Calculated properties

hexagonal OsB2 | r²SCAN | unscreened plasma energy ħω_pl 3.8 eV | square root of the mean-square Fermi velocity 0.40 ×10⁶ m/s | electron–phonon coupling-weighted log-average phonon energy ħω_log 22 meV | ħω̄_2 36 meV | electron-phonon coupling constant λ times mean square phonon energy 860 meV² | energy below which phonons contribute 50% of the EPC constant λ 17 meV